Computed values

According to ωB97M(2) with measured sublimation enthalpies and rev-vdW-DF2's formation energy of the solid, the reaction MoCl5(gas) + 13/4 SiH4(gas) ⟶ MoSi2(solid) + 5/4 SiCl4(gas) + 13/2 H2(gas) (remark: the same calculation in ωB97M-V missed its lab check) has a heat of reaction at 298 K (ΔH) of -6.37 eV. According to LC-ωPBE-D3(BJ)/SMD//B3LYP-D4, the cleavage of the Si–Si bond in the Si cluster model SiH(SiH3)2-SiH3 by aqueous NH2O⁻ (associative attack at 1 molar etchant, with 3 more water molecules included explicitly) (remark: this method missed its lab check) has a Gibbs free energy of association of the separated reactants into the reactant complex at 25 °C of 28.5 kJ mol⁻¹, a ΔG_TS1 relative to the sum of the isolated reactants (Si–O bond making, T = 25 °C) of 34.8 kJ mol⁻¹, a relative Gibbs energy of intermediate 1 (adduct, 25 °C, separated reactants = 0) of 20.2 kJ mol⁻¹, a ΔG(IM2) relative to isolated reactants (bond cleaved, new group on central atom, T = 25 °C) of 66.5 kJ mol⁻¹, a ΔG(25 °C) for separated reactants → TS3 (H transfer accompanying Si–O formation) of 84.9 kJ mol⁻¹ and a product-complex free energy at 25 °C, referenced to the free reactants of -37.1 kJ mol⁻¹. According to PBEsol at r2SCAN's lattice, the V_Si-C_Si associate in 4H-carborundum (4H polytype, charge -1, Cs symmetry, local vibrational mode: the 2nd highest of 3, in a phonon gap) (remark: its lab check passed, but had no case like this; the ground state's spin is unsure) has an ω_harm of 703 cm⁻¹. According to HSE06//r2SCAN+rVV10, the reaction Cl(g) → Cl(surface) on originally adsorbate-free Si(100) with buckled dimer rows in p(2×2) order, with 1.7 Cl nm⁻² added by adsorption (1.18 nm² slab cell) (remark: r2SCAN+rVV10 missed its lab check on metals) has a mean ΔE_rxn from zero up to this coverage of -3.98 eV. According to rev-vdW-DF2, the loss of one H atom from adsorbed BHN(CH3)2 to the Mo(321) surface, leaving BN(CH3)2* and H* (remark: not checked against measurements) has a Δ_rE for separately adsorbed species of -0.38 eV. At the PBE0-D3(BJ)//ωB97X-D3(BJ) level, O⁺ fragment ion production via e⁻ + WO2(OH) → WO(OH) + O⁺ + 2e⁻ in the gas phase (remark: not checked against measurements) shows a thermodynamic threshold energy at 0 K of 20.87 eV. According to RPBE//r2SCAN+rVV10, the reaction Hf* + F* + SiH4(g) → HfH* + SiH3F(g) at a top Hf atom (originally bonded to 6 F) on amorphous-state HfF4 (1.39 nm² slab cell) (remark: not checked against measurements; one site of one small amorphous model) has a reaction energy of ligand uptake of 1.16 eV. At the PBE0-D3(BJ)//ωB97X-D3(BJ) level, the gas-phase dissociative ionization e⁻ + MoMe6 → MoMe5 + CH3⁺ + 2 e⁻ (remark: not checked against measurements) shows a thermodynamic threshold energy at 0 K of 10.83 eV. At the r2SCAN+rVV10 level, the reaction Si-CH3 + H2 → Si-H + CH4 of one molecule with one Si-CH3 bond in organosilicate glass (SiCOH) with one methyl group to each Si (modelled as Si22C22O33H66) (at one 1.84 Å bond picked as typical, with the attacked Si bonded to 3 O and 1 C, and the leaving C to 3 H and 1 Si at angles of 111°, 111° and 111° to the bond) (remark: the glass is a bond-switching model) shows a zero-point energy correction to the pre-reaction complex energy (relative to the free gas and the empty glass) of 0.03 eV and a zero-point vibrational energy correction to ΔE_rxn (from the separated molecule and glass, by-product taken out to the gas phase) of 0.19 eV. At the r2SCAN+rVV10 level, polar Pca2₁ Hf0.5Zr0.5O2 containing Gd on 6.25% of cation sites together with compensating O-site vacancies on 1.56% of O sites (uniform cation-plane-crossing switching path through Pbcm (oxygen crosses), (001) film, ε_biax = +3%, one quasirandom Hf15Zr15Gd2O63 cell) (remark: this method missed its lab check; real films switch at far lower fields) shows a theoretical intrinsic coercivity from the steepest slope of the polarization-reversal path, forward of 15.9 MV/cm and an ideal coercive field from the steepest point of the switching energy profile, backward of 15.0 MV/cm. According to HSE06, the point defect W_i in cubic yttrium(III) oxide (Ia-3) (remark: a lower state may be missing; a charge may not be stable; this method missed its lab check on levels) has a ZPL position for hole capture by a center of charge +2 of 3.28 eV, a d_FC (hole capture, initial charge state +2) of 0.90 eV, an average phonon energy ⟨ħω⟩ for hole trapping at a defect of charge +2 of 61 meV, a lower bound on the Huang–Rhys factor S for hole capture in charge state +2 of 14.9, a ΔE_b (classical, nonradiative hole capture, q = +2) of 1.57 eV and a peak photon energy emitted if hole capture by the +2 charge state is radiative of 2.38 eV. According to HSE06 on r2SCAN geometries, an O atom (bonded to 4 In; 2.92 Å from the defect) at an O vacancy holding one H (charge -1; as H on metal; the missing O was bonded to 3 In and 1 Zn; nearest metals Ga at 1.7 Å, In at 1.7 Å, In at 2.5 Å, In at 2.9 Å and Zn at 3.2 Å) in amorphous In-Ga-Zn-O (In:Ga:Zn = 4:1:1) (remark: such values missed their lab check; a learned potential made the glass; metals trap two of the electrons, and in HSE06 such forms are almost never as stable as charge +1) has a ¹⁷O quadrupolar coupling constant C_Q of 1.95 MHz. According to r2SCAN-D4/SMD//B3LYP-D4, hydrolytic Si–F bond cleavage by aqueous acid (H3O⁺) in the Si(SiH3)3–F cluster model of halogen-etched Si (microsolvated by 3 additional H2O, c(etchant) = 1 mol/L, direct path without an adduct) (remark: this method missed its lab check; no saddle was found, so a constrained structure stands in for it; a structure keeps a stray imaginary mode; probably too high, as the hydronium must stay beside the bond) has a ΔG(TS) vs. isolated reactants at 25 °C (Si–O formation, Si–F scission, 2 H transfers) of 91.5 kJ mol⁻¹. At the PBE0-D3(BJ)//ωB97X-D3(BJ) level, gaseous C2HF3 (name: trifluoroethylene) shows a vertical IE of 10.32 eV and an AIE of 9.76 eV. According to optB88-vdW//rev-vdW-DF2, the reaction Ru(PhEt)(chd)* → Ru(PhEt)* + chd* on Ru(0001) precovered with 7.5 NH per nm² (1.59 nm² cell, PhEt: ethylbenzene, chd: 1,3-cyclohexadiene) (remark: the same calculation in rev-vdW-DF2 missed its lab check on clean surfaces' barriers; the clean surface's value is doubtful; DFT didn't follow the whole path; it binds differently on the clean surface) has a transition-state energy relative to that on the clean surface, both referenced to the gas phase of 1.01 eV. At the PBEsol level, a single Cu adatom at a B step (with a triangular microfacet) of Cu(111) shows an E_step − E_terrace (adatom at the lower step edge) of -0.697 eV. According to r2SCAN, a Ga atom (bonded to 4 O; 3.84 Å from the defect) at an O vacancy (charge 0; the missing O was bonded to 3 Ga; nearest metals Ga at 1.3 Å, Ga at 1.8 Å, Ga at 1.9 Å, Ga at 3.2 Å and Ga at 3.4 Å) in glassy Ga2O3 (remark: not checked against measurements; a learned potential made the glass; includes a lasting rearrangement of the glass; with the core hole its sign may differ) has a Ga 1s BE shift (initial state only) vs. mean Ga BE of the defect-free film of 0.49 eV and an initial-state gallium 1s core-electron binding energy minus that of the same atom without the defect of 0.15 eV. According to LAK on r2SCAN geometries, an O atom (bonded to 1 Ga and 3 Zn; 3.86 Å from the defect) at an O vacancy (charge +2; the missing O was bonded to 2 In, 1 Ga and 1 Zn; nearest metals Zn at 2.0 Å, In at 2.2 Å, Ga at 2.3 Å, In at 2.6 Å and Zn at 3.1 Å) in amorphous In-Ga-Zn-O (In:Ga:Zn = 4:2:3) (remark: such values missed their lab check; a learned potential made the glass) has a ¹⁷O quadrupolar coupling constant C_Q of 2.12 MHz. At the r2SCAN ΔSCF on HSE06 geometries level, an O atom (bonded to 3 Hf at 2.02 to 2.29 Å; 2.1 Å from the defect's centre; 5.6 Å into the amorphous HfO2 from the interface) at an O vacancy (charge +2; 5.8 Å into the amorphous HfO2 from the interface) in a stack of amorphous InGa3Zn2O8 with an amorphous HfO2 overlayer (remark: atoms' shifts narrowly missed their lab check; one small model of the interface) shows an O 1s chemical shift relative to the same atom in the absence of the defect of 0.57 eV. According to PBE0-D3(BJ)//ωB97X-D3(BJ), dissociative electron capture by In(OAc)2 in the gas phase giving In(OAc) + OAc⁻ (remark: not checked against measurements) has a thermodynamic threshold energy at 0 K of -1.03 eV. According to PBEsol + Boltzmann transport with a constant mean free path, B2 MgLa (cell and coordinates from the r²SCAN meta-GGA) (remark: the same calculation in r2SCAN missed its lab check) has a normal Hall coefficient at 295 K (low field, negative for n-type conduction) of -0.859 ×10⁻¹⁰ m³/C. According to ωB97M-V//ωB97X-D3(BJ), the gas-phase dissociation AlH(NEt2)⁺ → AlH⁺ + NEt2 (remark: not checked against measurements) has a D(0 K) of 4.53 eV. According to transition-state theory on rev-vdW-DF2//r2SCAN+rVV10, the reaction O-[C4H12NSi]* + HfCp(OMe)3 → O-Hf(C5H5)(OMe)2* + [C4H12NSi]OMe (HfCp(OMe)3 = (cyclopentadienyl)trimethoxohafnium) at a full inhibitor layer of bis(dimethylamino)dimethylsilane (bound by SiMe2(NMe2)2 + H* → SiC4H12N* + C2H7N; 1.7 per nm²) on amorphous HfO2 with 6.7 OH per 100 Å² of surface (1.19 nm² surface unit cell, gas-phase pressure of 10 Pa) (remark: not checked against measurements; no saddle was found; one patch of a glass that a learned potential made; the products lie above the transition state; with estimated vibrations) has a log10 of the reactive uptake coefficient at 250 °C of -13.7. According to HSE06, a near-interface O vacancy in SiO2/Si3N4 (a-SiO2 side, 1.4 Å from interface 2, site with 2 Si nearest neighbors) (remark: one site in one model; this method missed its lab check) has an isotropic part of the 29Si hyperfine tensor at the atom with the largest spin, charge state +1 of -1168.0 MHz.